Calculated properties

| crystal | space group | case | functional | remark | result |
|---|---|---|---|---|---|
| CeSeH | P63/mmc | - | hybrid DFT (HSE06) | doubtful | calculated electronic band gap 1.67 eV |
| AgIn3As2Se2 | P-4m2 | - | SevenNet-l3i5 (machine-learned potential) | - | bulk elastic modulus 48 GPa |
| B₂Ba₂CdO₆ | C2/m | under uniaxial strain of +3% in the [010] direction, other dimensions fixed | DFT-PBEsol | - | lowest ω_opt(Γ) (< 0 if imaginary) 74.61 cm-1; mean electronic dielectric constant ε_∞ 3.649; orientationally averaged refractive index in the long-wavelength limit 1.910 |
| Cs₂Te₅ | C2/m | - | PET-OMAD-S (machine-learned potential) | - | volume per atom 39.7 Å3/atom |